## Ti2AlN MAX phase
r2SCAN results
electrical resistivity at 300 K: 18.2 μΩ-cm
experiment: resistivity 25 μΩ cm (ceramic)

## Zn2SSe (P3m1)
Stillinger-Weber (force field) results
minimum optical phonon frequency ω_min at the Γ point (imaginary modes negative): 97.81 cm^-1

## B3 AlAs
LDA results
conduction-band effective mass: 0.31 mₑ
experiment: electron mass 0.71 m_e (density-of-states, X minimum)

## gray tin (Sn)
r2SCAN results
electronic DOS in a window of about ±0.4 eV centered on the Fermi energy: 0.048 states/eV per atom

## IrRhNiAl3 (P4mm)
PBEsol results
minimum optical phonon frequency ω_min at the Γ point (imaginary modes negative): 106.1 cm^-1
phonon resistivity ρ_ph perpendicular to c at T = 300 K: 10.62 μΩ-cm
phonon contribution to the c-axis resistivity at 300 K: 14.93 μΩ-cm
EPC constant λ: 0.369
electron mean free path at 300 K: 21.66 nm

## Sr2TeO (P4/mmm)
rSCAN results
remark: doubtful: it includes the strain energy of another functional's geometry
ΔE_mix vs. Fm-3m SrO and Fm-3m SrTe: 635.1 meV atom⁻¹

## antifluorite Rb2S (Fm-3m), +2.25% uniaxial strain along [001]
HSE06@PBE results
theoretical E_g^dir: 3.242 eV

## w-BN (P63mc)
WC results
conduction-band effective mass: 0.41 mₑ